Calculated properties

crystal  space group  system  functional  remark  result
3C-silicon carbide  -  carbon-site chlorine, charge +1  PBEsol  from a small supercell, whose images affect the defect strongly  d(Cl–Si) for the 4 closest Si atoms 2.33 Å; Cl–Si bond-stretching stiffness for each of the 4 Si atoms closest to Cl 1.6 eV/Å²
tetragonal (P42/nmc) ZrO2 with Mg on 3.12% of the cation sites and compensating vacancies on 1.56% of the O sites  -  clamped to the polar phase's (001) plane at 0% biaxial strain, in its own lowest orientation, one quasi-random Zr31MgO63 cell  r2SCAN  not checked against measurements  tr(ε∞)/3 4.97
amorphous InGaZnO4 with 6.9 OH/nm²  -  reaction HfCl4 → HfCl3* + Cl* at a full inhibitor layer of aniline (bound by aniline + OH* → C6H6N* + H2O; 4.3 per nm²), less one molecule per cell,, 1.16 nm² cell  optB88-vdW//r2SCAN+rVV10  not checked against measurements; from a constrained structure, not a true saddle; one patch of a glass that a learned potential made; the slab has a lower form  ΔE‡ relative to the separated reactants -0.52 eV; activation barrier from the adsorbed state 0.80 eV; transition-state energy difference between the inhibited and uninhibited surfaces (inhibited − uninhibited, each at its best site) 1.17 eV
TiN  Fm-3m  B step (close-packed, with a triangular microfacet) on the N-ended (111) surface, unreconstructed, one layer high, from the vicinal (332) surface with terraces 13.8 Å wide, second lowest-energy edge termination in PBEsol at midway chemical potentials, whose least coordinated atom is N with 2 neighbours, with 0.33 more N atoms per period than the crystal and its terraces would have  r2SCAN+rVV10 on rescaled PBEsol geometries  this method missed its lab check; a single point with large forces left, so relaxing it would change the energy; may include a rearrangement that the flat terrace's cell can't make; the unreconstructed terrace may be unstable against steps  E_step per period (μ halfway between the pure-element limits) 2168 meV; E_step per unit length (μ midway between the pure-element limits) 724.1 meV/Å; E_step per period (Ti-rich, μ_Ti = μ of pure Ti) 2850 meV; E_step per period (N-rich, μ_N = μ of pure N) 1486 meV
α-cristobalite SiO2(101) surface with a single-silanol density of 4.9 nm⁻²  -  reaction O-H* + SiMe3(NEt2) → O-SiMe2(NEt2)* + CH4 (first ligand exchange), 1.63 nm² cell  transition-state theory on ωB97M-V//r2SCAN+rVV10  r2SCAN+rVV10 missed its lab check on barriers  log10 of the rate coefficient in s⁻¹ for crossing the barrier out of the adsorbed state at 100 °C -13.1; log10 of the rate coefficient in s⁻¹ for crossing the barrier out of the adsorbed state at 200 °C -7.6; log10 of the rate coefficient in s⁻¹ for crossing the barrier out of the adsorbed state at 300 °C -3.9; log10 of the rate coefficient in s⁻¹ for crossing the barrier out of the adsorbed state at 400 °C -1.4
dissociative electron attachment to gas-phase WF2Cl2 yielding Cl⁻ and WF2Cl  -  -  PBE0-D3(BJ)//ωB97X-D3(BJ)  not checked against measurements  thermochemical threshold Eth(0 K) 0.20 eV
magnesia  Fm-3m, no. 225  lattice Mg atom given an initial recoil energy, bonded to 6 O, 184-atom cell at 0 K, kicked along [0.39 -0.47 -1], 32° from pointing at a bonded neighbour, on a line that passes 1.1 Å from the O atom 1.8 Å ahead  r2SCAN molecular dynamics  this method missed its lab check in oxides; from the kinematics of one head-on collision with a free atom  threshold H ion energy for any lasting displacement damage 386 eV; threshold He ion energy for any lasting displacement damage 121 eV; threshold B ion energy for any lasting displacement damage 69.2 eV; threshold F ion energy for any lasting displacement damage 59.9 eV; threshold Ar ion energy for any lasting displacement damage 62.7 eV; threshold As ion energy for any lasting displacement damage 79.8 eV
YNiSi3  Cmmm  r2SCAN structure, axes a < c < b  r2SCAN  -  Fermi velocity averaged over the Fermi surface 7.26 ×10⁵ m/s
MoNCl2 adsorbed on the Mo/N-terminated (001) surface of β-Mo2N  -  -  RPBE//rev-vdW-DF2  the same calculation in rev-vdW-DF2 missed its lab check  E_f (vs. Mo(s), HCl(g), NH3(g), H2(g)) -1.83 eV
clean (111) facet of Cu  -  reaction Ru(EtCp)2 → Ru(EtCp)* + EtCp* (Ru(EtCp)2 = bis(ethylcyclopentadienyl)ruthenium) at a full inhibitor layer of trichloro(propyl)silane (bound by Si(nPr)Cl3 → SiC3H7Cl2* + Cl*; 2.0 per nm²), 1.48 nm² cell  rev-vdW-DF2//r2SCAN+rVV10  not checked against measurements; a surface atom is drawn up, over an unknown barrier; from a constrained structure, not a true saddle; the inhibitors move aside, over an unknown barrier  ΔE‡ relative to the separated reactants 1.92 eV; activation barrier from the adsorbed state 2.71 eV; transition-state energy difference between the inhibited and uninhibited surfaces (inhibited − uninhibited, each at its best site) 1.82 eV
layered hexagonal (held flat) Al0.67Sc0.33N with B on 16.7% of the cation sites  -  clamped to the wurtzite phase's (0001) plane at -3% biaxial strain, one quasi-random Al24Sc16B8N48 cell  r2SCAN+rVV10  -  effective coordination number around N 2.5; mean bond length at N sites 1.722 Å
molybdenum disilicide  I4/mmm, no. 139  substitutional Ta on the Mo site at a stacking fault on the (110) plane, with a shift of 1/4[1-11]  r2SCAN  -  Bader charge of Ta at the site nearest the fault plane 0.79 e; nearest-neighbor distance of Ta on the site nearest the fault plane 2.587 Å; Bader charge of Ta far from the fault 0.78 e; dNN(Ta) far from the fault 2.615 Å; relaxation volume far from the fault 3.2 Å^3
an N dangling bond (backed by three Ga) near the interface of HfO2 on GaN(0001)  -  1.1 Å into the GaN from interface 2, the N face, (000-1), of GaN against HfO2, total charge 0, reaction: N• + H2 → N-H + H  LC-ωPBE + transition-state theory with a kT/h prefactor  one path at one site in one model; the released atom ends up bonded, not free; may include a change elsewhere in the stack; not checked against measurements  log10(k_reverse [s⁻¹]) at 125 °C, incl. ZPE -4.1; log10(k_reverse [s⁻¹]) at 400 °C, incl. ZPE 3.1
pristine p(2×2)-reconstructed Si(100) with buckled dimers  -  Si atom (bonded to O and 3 C) of intact adsorbed SiMe3(OMe), coverage 0.85 per nm²  r2SCAN+rVV10  at best metastable, as a reacted form is lower  bonded Si–O distance 1.76 Å; smallest bond length d(Si–C) 1.85 Å; longest Si–C bond 1.86 Å; height along the surface normal, measured from the adsorbate-free slab's topmost heavy atom 2.9 Å
dissociative electron ionisation of an isolated HSCH2CH2SH molecule giving neutral HSCH2CH2S, H⁺ and 2 outgoing electrons  -  parent molecule: 1,2-ethanedithiol  CCSD(T)//ωB97X-D3(BJ)  not checked against measurements  thermochemical threshold Eth(0 K) 17.29 eV
gas-phase reaction SnH2 → Sn + H2  -  -  transition-state theory on ωB97M(2)//ωB97M-V  not checked against measurements; the products need a change of spin  base-10 logarithm of the high-pressure limiting rate constant (in s⁻¹) at 200 °C -2.0; base-10 logarithm of the high-pressure limiting rate constant (in s⁻¹) at 300 °C 0.7; base-10 logarithm of the high-pressure limiting rate constant (in s⁻¹) at 400 °C 2.5
conversion of HF and GeH(OH)(GeH3)2 to H2 and GeF(OH)(GeH3)2 in an aqueous medium  -  undissociated molecules at 1 mol/L in pure water, no explicit solvent  ωB97M-V/C-PCM//B3LYP-D4  checked against only a few measurements  free-energy change ΔG from reactants to products at 25 °C -50.6 kJ mol⁻¹
near-interface H interstitial in GeO2/Ge(001)  -  0.8 Å into the amorphous GeO2 from interface 1, bonded to 1 O at charge +1, bonded to 1 O at charge -1  HISS  one site in one model; includes a wider rearrangement of the stack; the H stays a proton, with its electrons on the stack's own atoms; the same calculation in HSE06 missed its lab check  effective U for charge state 0 -0.70 eV
O vacancy with added S near the amorphous Al2O3/amorphous InGaZnO4 interface  -  0.2 Å into the amorphous InGaZnO4 from interface 1  HSE06  one site in one model; a metastable level; this method missed its lab check  Et − Ev (+3/+2), a-InGaZnO4 1.26 eV; Et − Ev (+1/0), a-InGaZnO4 1.60 eV
bare (001) surface of C54-TiSi2  -  Cl atom (bonded to Si; Cl-Si 2.09 Å) of intact adsorbed Si2Cl6, coverage 0.64 per nm²  r2SCAN ΔSCF on r2SCAN+rVV10 geometries  its lab check passed, but had no case like this; the thin slab distorts; the surface is metastable, as it has a lower form; partly dissociated, with a bond stretched by over 18%; at best metastable, as a reacted form is lower; a bond of the surface opens  chlorine 2p3/2 electron binding energy below the Fermi level after calibration against a single experimental peak 199.12 eV
gas-phase dissociation AlH2Et → AlH2 + C2H5  -  -  r2SCAN-D4//ωB97X-D3(BJ)  not checked against measurements  bond dissociation energy at 0 K 2.93 eV
outward diffusion of O at the Rh(100) surface  -  the most weakly bound atom of an adsorbed layer of 10.4 O atoms/nm² (6 per cell), with the others left on the surface, from its most stable site up to 2.15 Å deep to that on the surface  r2SCAN+rVV10 + harmonic transition-state theory on rescaled rev-vdW-DF2 geometries and vibrations  not checked against measurements; the layer reconstructs the surface, and other reconstructions may be lower  log10 k (k in s⁻¹) at 200 °C 9.0; log10 k (k in s⁻¹) at 300 °C 9.7; log10 k (k in s⁻¹) at 400 °C 10.2
alpha-titanium  P63/mmc, no. 194  manganese at a substitutional site  RPBE  -  m_loc (solute) 3.2 μ_B; defect-induced change in total magnetic moment 3.7 μ_B
aqueous-phase oxidation of Ga(OH)2(H2O)-AsH2 (a model cluster for GaAs) with Br2 at the Ga-As bond  -  3 further explicit waters, etchant at 1 mol/L, multistep oxidation  ωB97M-V/C-PCM//B3LYP-D4  this method missed its lab check; rough, as its top isn't a saddle; the metal has fewer neighbors than in many solids, so may react far more easily than its film; the metal may hold too few waters; ωB97M-V's barriers on metals are below measured ones  ΔG‡(25 °C, largest rise from reactants or any earlier minimum) 6.4 kJ mol⁻¹; log10 of the pseudo-first-order Eyring rate constant per bond in s⁻¹ at 25 °C and 1 mol/L etchant 11.7